At the r²SCAN+rVV10 level, a free-standing (001) film of 8 cation layers cut from antipolar orthorhombic (Pbca) Hf0.5Zr0.5O2 (indexed on a 10.0 × 5.2 × 5.1 Å cell, Hf and Zr in alternate planes, bare) (remark: not checked against measurements; rough) shows an energy of an S = 1 state with respect to the S = 0 state of 4.3 eV. At the ωB97M-V/SMD//B3LYP-D4 level, Si–Si bond scission in SiH₂(SiH₃)-SiH₃ (Si cluster model) by aqueous F⁻ in the presence of NH₄⁺ (extra explicit H2O: 3, etchant: 1 mol/L, preassociated, mechanism: associative) (remark: this method missed its lab check; no saddle was found, so a constrained structure stands in for it; in ωB97M-V/SMD it lies below a neighboring minimum, so is no barrier from that side) shows a relative Gibbs energy of TS2 (Si-Si cleavage, 25 °C, separated reactants = 0) of 94.5 kJ/mol. At the ωB97M-V//r²SCAN+rVV10 level, the reaction Zr(CO)2* + 4 F* → Zr vacancy + ZrF4(CO)2(g) at a top Zr atom (originally bonded to 6 F) on β-ZrF₄ (100) surface (1.54 nm² slab cell) (remark: not checked against measurements) shows an energy to desorb the etch product of 3.70 eV. At the PBE0-D3(BJ)//ωB97X-D3(BJ) level, gaseous W(NH2O)(OH)Cl2 (remark: the singlet is spin-contaminated, so the true gap may be twice this; strong spin-orbit coupling is left out) shows a singlet–triplet gap (ES − ET) of 31.3 kJ/mol. At the HSE06 level, an O atom (bonded to 2 Si at 1.61 Å with an angle of 131°; 5.0 Å into the amorphous SiO2 from the interface) in a stack of SiO₂/relaxed Si₀.₂₅Ge₀.₇₅(001) (remark: one small model of the interface; the alloy is an ordered stand-in) shows an oxygen partial atomic charge (IAO scheme, ground state) of -0.93 e. According to r²SCAN+rVV10 on rev-vdW-DF2 geometries, an ordered monolayer of the thiol C8H18S (R-SH → RS* + H*, R = octyl, H* on a surface anion) on bare rutile TiO2(110) (remark: not checked against measurements; sensitive to the slab's thickness; a small difference, which magnifies errors; at one density or more, not every molecule is bonded to the surface; at one density or more, protons moved, so the layer isn't quite the equation's product) has a differential reaction energy per molecule from 3.49 to 5.23 molecules/nm² (negative = favorable) of -0.7 eV. At the one-shot HSE06 on r²SCAN+rVV10 orbitals and geometries level, a vacuum-separated ZrO₂ (011) slab containing 8 cation layers and constructed from the monoclinic structure (space group P21/c) (each surface carrying 3 added HF per 38 Å²) (remark: not checked against measurements; sensitive to the arrangement of H) shows an ionization potential change ΔI compared with the bare slab (bulk valence band top to vacuum level, both faces averaged) of 1.55 eV. According to r2SCAN, an In atom (bonded to 6 O; 2.70 Å from the defect) at interstitial H (charge +1; as a hydroxyl; nearest metals In at 2.5 Å, In at 2.7 Å, In at 2.7 Å, In at 2.9 Å and In at 3.0 Å) in indium gallium oxide (amorphous, 3 In per 1 Ga) (remark: such values missed their lab check, which had only other elements; a learned potential made the glass; includes a lasting rearrangement of the glass; the sign means little, as η is near 1) has a nuclear quadrupole interaction constant C_Q(¹¹⁵In) of -249 MHz and a quadrupolar asymmetry parameter ηQ of 0.98. According to HSE06 ΔSCF on r²SCAN geometries, an O atom (neighbours Ga at 1.89 Å (which has 4 O), Zn at 2.06 Å (4 O), In at 2.11 Å (5 O), In at 2.54 Å (6 O); 3.25 Å from the defect) at interstitial H (charge -1; as H on metal; nearest metals Zn at 1.5 Å, Ga at 2.1 Å, In at 3.3 Å, Zn at 3.4 Å and Ga at 3.5 Å) in amorphous InGaZnO_x (In/Ga/Zn molar ratio 1/2/1) (remark: not checked against measurements; a learned potential made the glass; usually not the lowest form at this charge; includes a lasting rearrangement of the glass; without the cell's charged background, about 0.2 eV higher per unit of positive charge) has a ΔEB(O 1s) with respect to the pristine-film O average of 0.00 eV. According to transition-state theory on r²SCAN+rVV10, the reaction Mo(C6H6)2 → C12H11Mo* + H* (by C-H scission) on clean W(110) surface (1.13 nm² supercell, gas pressure 10 Pa) (remark: this method missed its lab check on sticking probabilities; crowded by its periodic images) has a lg(k_rev/s⁻¹), T = 250 °C of 1.0. According to DD-PBE0 on HSE06 geometries, a nitrogen–aluminum divacancy (V_N–V_Al) in aluminum nitride (charge -1, spin 1/2, about Cs symmetry, nucleus: Al with 3 N at 1.82 to 1.84 Å, 3.37 Å from the atom with the most spin) has an e²qQ/h of ²⁷Al of 25.7 MHz and an atomic spin population (Voronoi partitioning) of 0.177 electrons. At the rev-vdW-DF2 level, a single S-for-Rh substitution 0.8 Å deep in Si-terminated RhSi(011) (MnP prototype) (cell edges b₀ < a₀ < c₀, S sits off the site in the optimized structure) (remark: this method missed its lab check on pure metals) shows a S-for-Rh substitutional energy with μ(S) = E(H₂S, gas) − E(H₂, gas) and μ(Rh) = E(solid Rh) per atom of 1.14 eV and a seg. energy (ref. like site at depth 3.3 Å, negative favors this site) of -1.45 eV. According to HSE06 ΔSCF on r²SCAN+rVV10 geometries, a surface Ge atom (bonded to 3 Ge, and to In of the adsorbate; 0.3 Å below the adsorbate-free surface's top heavy atom) beside reacted InMe3 (split into C2H6In (on Ge) and CH3 (on Ge)) on bare Ge(100), with buckled dimers (p(2×2)) (coverage 0.78 per nm²) (remark: its lab check passed, but had no case like this; a 3p hole stands in for the 3d one; other products may be lower) has an EB(Ge 3d5/2) (adsorbate-free surface E_vac = 0, calibrated to one experimental line) of 33.69 eV and a Ge 3d5/2 core-level shift with respect to the substrate line of -0.13 eV. At the HSE06 on r²SCAN+rVV10 geometries level, B1-phase GaN with Ca occupying 16.7% and Ta occupying 8.33% of cation sites (cell and ions relaxed to zero stress, single Ga₃₆Ca₈Ta₄N₄₈ SQS cell) (remark: the same calculation in r2SCAN+rVV10 missed its lab check) shows a ΔE vs. wurtzite (B4) of 509.3 meV per formula unit. According to PBEsol on r²SCAN geometries, the (110) antiphase boundary in zinc sulfide (space group No. 216) (after lateral rigid-body translation from the ideal structure, 2% in-plane biaxial tensile strain) (remark: not checked against measurements) has a planar fault energy of 2200 mJ/m². At the TASK level, an O vacancy near the interface of amorphous HfO2 on amorphous InGaZnO4 (2.0 Å into the amorphous InGaZnO4 from interface 2, at a site bonded to 2 Ga + 1 In + 1 Zn) (remark: one site in one model; shallow levels aren't counted; a nearby site is lower; a lower state of another sort isn't counted; a lower structure may be missing) shows a q(EF = E_VBM), a-InGaZnO₄ of 2 e and a charge state of lowest formation energy at the conduction band minimum of amorphous InGaZnO₄ of 0.00 e. At the rev-vdW-DF2 with HSE06 band edges level, interstitial H in rhombohedral LaAlO3 (space group R-3c) (with the pure elements as reservoirs) (remark: a lower state may be missing; not checked against measurements) shows a formation energy (EF = Eg/2) of 1.20 eV and an equilibrium charge state for a mid-gap Fermi level of 1 e. At the r2SCAN level, PbAu₅K₃ (space group No. 74) (DFT-r2SCAN optimised structure, a0 < c0 < b0) shows a Sharvin conductance per unit area through the (001) plane of 0.132 ×10¹⁵ S/m², a Sharvin conductance per unit area through the (100) plane of 0.234 ×10¹⁵ S/m², a Sharvin conductance per unit area through the (010) plane of 0.104 ×10¹⁵ S/m², a Sharvin conductance per unit area through the (110) plane of 0.230 ×10¹⁵ S/m², a Sharvin conductance per unit area through the (101) plane of 0.212 ×10¹⁵ S/m² and a Sharvin conductance per unit area through the (011) plane of 0.129 ×10¹⁵ S/m². According to ωB97M-V//ωB97X-D3(BJ), the gas-phase dissociative electron attachment e⁻ + Sc(NCO)3 → Sc(NCO)2⁻ + NCO (remark: not checked against measurements) has an Eth (thermochemical, 0 K) of 3.53 eV. According to ωB97M-V/C-PCM//B3LYP-D4, the aqueous oxidation of the Si-Si bond of SiH2(OH)-SiH2PH2 (a cluster model of phosphorus-doped silicon) by H2O2 (reactants plus 3 explicit H2O, etchant conc. 1 M, multistep oxidative route) (remark: this method missed its lab check; the change with temperature is unreliable) has a decadic logarithm of the Eyring–Polanyi rate per bond in s⁻¹ at 80 °C with etchant at 1 mol dm⁻³ of -1.8. According to r²SCAN ΔSCF, an O atom (neighbours Ga at 1.82 Å (which has 4 O), Zn at 1.94 Å (3 O), Zn at 1.95 Å (5 O); 2.73 Å from the defect) at interstitial H (charge -1; as H on metal; nearest metals Zn at 1.6 Å, Ga at 1.8 Å, In at 3.0 Å, In at 3.2 Å and Zn at 3.3 Å) in amorphous InGaZnO_x (In/Ga/Zn molar ratio 2/1/1) (remark: not checked against measurements; a learned potential made the glass; usually not the lowest form at this charge; without the cell's charged background, about 0.2 eV higher per unit of positive charge) has a ΔEB(O 1s) with respect to the pristine-film O average of -0.55 eV. According to PW6B95-D3(BJ)//ωB97X-D3(BJ), the gas-phase proton-transfer reaction Pt(CH₂CHCH₂)₂ + HCl → Pt(CH₂CHCH₂)Cl + CH₃CHCH₂ (remark: the same calculation in ωB97M-V missed its lab check on transition metals' reaction enthalpies) has a ΔrH(298 K) of -25.5 kJ/mol. According to transition-state theory on ωB97M-V//PBE0-D3(BJ) with Lindemann falloff, the gas-phase reaction SiF2(CH3)2 → SiF2CH2 + CH4 (remark: this method missed its lab check on main-group rates) has a log10 of the first-order rate constant in s⁻¹ at 300 °C under 100 Pa of N₂ of -21.6. According to r²SCAN+rVV10, Nb on free-standing graphene with a quadruple vacancy formed by removing one C and its three nearest neighbours (remark: this method missed its lab check) has an E_sheet + E_free atom − E_sheet+atom at the most stable site of 6.37 eV, a formation energy at the most stable site, referenced to bulk Nb of 0.39 eV and a most favorable site energy, adatom on the perfect sheet as reference of -5.13 eV. At the rev-vdW-DF2//r²SCAN+rVV10 level, (2,4-dimethylpentadienyl)(ethylcyclopentadienyl)ruthenium adsorbed on a full inhibitor layer of acetylacetone (enol) (bound by Hacac → C5H7O2* + ½ H2; 3.4 per nm²) on TiN (100), bare (in-plane cell area 1.78 nm²) (remark: not checked against measurements; its electronic state is in doubt) shows a molecular ΔE_ads (negative for binding) of -0.51 eV. At the HSE06 on r²SCAN geometries level, a Zn atom (bonded to 4 O at 1.93 to 1.98 Å) in underdense amorphous InGaZnO₄ of density 5.24 g/cm³ (pristine structure from quench run 8) (remark: such values missed their lab check; a learned potential made the glass) shows a ⁶⁷Zn C_Q of 22.4 MHz. At the HSE06 (partly with r²SCAN force constants) + T-matrix and Boltzmann transport level, a copper-on-indium substitution (Cu_In) in bixbyite indium oxide (1×10²⁰ uncharged defects per cm³ on S₆ indium positions, spin state with 2S = 2) (remark: the same calculation in r2SCAN missed its lab check; leaves out scattering by the defect's spin or reorientation) shows a lattice thermal conductivity reduction at 300 K of 3.7 % and a 300 K thermal resistivity rise due to defects of 3.0 m K/kW. At the HSE06 ΔSCF level, the mean line of the regular O atoms inside the amorphous SiO2 in a stack of a-ZrO₂-coated a-SiO₂ (remark: one small model of the interface; includes this model's interface dipole) shows an O 1s BE vs. amorphous ZrO₂ VBM (calibrated to one measured line) of 529.24 eV. When VSi2 (P6222) is measured, the work function is 3.2 eV (298 K). According to rev-vdW-DF2, the (10-11) surface of VSi2 (space group P6222) (outer planes as cut: V/VSi/Si/Si2 at depths of 0.0/0.6/1.1/1.7 Å) (remark: not checked against measurements) has a work function φ of 3.97 eV. At the PBEsol on HSE06 geometries level, a defect pair of a carbon-on-oxygen substitution and a carbon-on-oxygen substitution (C_O–C_O) in monoclinic hafnium oxide (space group No. 14) (charge -1, spin 1/2, on the O site with 4 Hf at a mean 2.20 Å and the O site with 3 Hf at a mean 2.08 Å, about C1 symmetry, nucleus: Hf with 6 O at 2.02 to 2.51 Å and 1 C at 2.23 Å, 2.23 Å from the atom with the most spin) shows an atomic spin population (Voronoi partitioning) of 0.080 electrons. At the B2GP-PLYP-D3(BJ)//ωB97X-D3(BJ) level, the gas-phase ion-pair formation e⁻ + Ti(vinyl)(OMe)3 → Ti(OMe)3⁺ + C2H3⁻ + e⁻ (remark: not checked against measurements) shows an Eth (thermochemical, 0 K) of 8.71 eV. At the r²SCAN-D4//ωB97X-D3(BJ) level, the gas-phase ion-pair formation e⁻ + InMe(NiPr2) → InMe⁻ + NiPr2⁺ (rearranged) + e⁻ (remark: not checked against measurements) shows an Eth (thermochemical, 0 K) of 5.99 eV.